Calculated properties

According to r²SCAN, CaCuIn2 (space group Cmcm) (at 2 GPa) has a longest distance from In to its first shell of neighbours of 3.457 Å and a change in volume of -3.200 %. At the r²SCAN level, ScInAl2N4 (space group C2/m) (-0.8% biaxial strain in the (100) plane) shows a longest distance from In to its first shell of neighbours of 2.263 Å and a strain normal to the (100) plane of 0.277 %. At the r²SCAN level, InAl2NP2 (space group Imm2) shows a longest distance from In to its first shell of neighbours of 2.533 Å. According to HSE06+D3, InScS₃ (space group P2₁/m, monoclinic) ([010] axis strained uniaxially by +1.5%) has a longest distance from In to its first shell of neighbours of 2.576 Å and a mean transverse strain of -0.407 %. According to r²SCAN, NaIn2GaI4 (space group P2/m) (-0.75% uniaxial strain along [001]) has a longest distance from In to its first shell of neighbours of 3.498 Å and a mean transverse strain of 0.296 %. According to r²SCAN, In5P4Sb (space group Imm2) has a longest distance from In to its first shell of neighbours of 2.800 Å. At the r²SCAN level, SnIn₄ (space group C2/m, monoclinic) (biaxial ε_∥ = +0.75%, (001) plane) shows a longest distance from In to its first shell of neighbours of 3.751 Å and a strain normal to the (001) plane of -0.517 %. According to r²SCAN, La2InGa3Al4 (space group Amm2) (+1.6% uniaxial strain along [001]) has a longest distance from In to its first shell of neighbours of 2.758 Å and a mean transverse strain of -0.612 %. According to r²SCAN, Al₃InP₂SbAs (space group Amm2, orthorhombic) (P = 1.5 GPa) has a longest distance from In to its first shell of neighbours of 2.680 Å and a change in volume of -2.031 %. According to r²SCAN, InKS (space group P2₁/m, monoclinic) (biaxial ε_∥ = +1%, (001) plane) has a longest distance from In to its first shell of neighbours of 2.901 Å and a strain normal to the (001) plane of -0.643 %. At the r²SCAN level, Y2ScInN4 (space group Cmmm) (-1% uniaxial strain along [010]) shows a longest distance from In to its first shell of neighbours of 2.446 Å and a mean transverse strain of 0.274 %. At the r²SCAN level, Ga₂Al₃InN₆ (space group Cm, monoclinic) (biaxial ε_∥ = -1.5%, (001) plane) shows a longest distance from In to its first shell of neighbours of 2.166 Å and a strain normal to the (001) plane of 0.808 %. According to r²SCAN, Al₂GaInN₄ (space group Amm2, orthorhombic) has a longest distance from In to its first shell of neighbours of 2.115 Å. At the r²SCAN level, K4InI3Br2 (space group C2/m) (+1% uniaxial strain along [010]) shows a longest distance from In to its first shell of neighbours of 3.486 Å and a mean transverse strain of -0.106 %. According to r²SCAN, brownmillerite In₂Sr₂O₅ (space group Ima2, orthorhombic) (biaxial ε_∥ = -1.2%, (100) plane) has a longest distance from In to its first shell of neighbours of 2.276 Å and a strain normal to the (100) plane of 1.280 %. At the r²SCAN level, ordered In₀.₅Ga₀.₅As (space group Cm, monoclinic) (biaxial ε_∥ = +1.5%, (001) plane) shows a longest distance from In to its first shell of neighbours of 2.652 Å and a strain normal to the (001) plane of -1.157 %. At the r²SCAN level, GaIn₄AsSb₄ (space group Imm2, orthorhombic) (P = 4.5 GPa) shows a longest distance from In to its first shell of neighbours of 2.749 Å and a change in volume of -7.595 %. According to r²SCAN, InCu₂ (space group C2/c, monoclinic) (biaxial ε_∥ = +1.2%, (010) plane) has a longest distance from In to its first shell of neighbours of 2.942 Å and a strain normal to the (010) plane of -1.278 %. According to r²SCAN, Hf3TiIn (space group Imm2) (+3% uniaxial strain along [100]) has a longest distance from In to its first shell of neighbours of 3.355 Å and a mean transverse strain of -1.241 %. According to HSE, In2Ga2S5Se (space group C2) (-3% uniaxial strain along [100]) has a longest distance from In to its first shell of neighbours of 2.834 Å and a mean transverse strain of 1.106 %. According to r²SCAN, Ga₂InAlAs₃Sb (space group Amm2, orthorhombic) (biaxial ε_∥ = +1.5%, (001) plane) has a longest distance from In to its first shell of neighbours of 2.715 Å and a strain normal to the (001) plane of -1.441 %. According to r²SCAN, In₃AuBa₂ (space group Cm, monoclinic) (biaxial ε_∥ = -3%, (001) plane) has a longest distance from In to its first shell of neighbours of 3.146 Å and a strain normal to the (001) plane of 2.778 %. According to r²SCAN, Y4In3GaSe2 (space group Pm) (+1.6% uniaxial strain along [010]) has a longest distance from In to its first shell of neighbours of 2.731 Å and a mean transverse strain of -0.531 %. According to r²SCAN, ordered In₀.₂₅Ga₀.₇₅N (space group Amm2, orthorhombic) (biaxial ε_∥ = -2%, (001) plane) has a longest distance from In to its first shell of neighbours of 2.107 Å and a strain normal to the (001) plane of 2.233 %.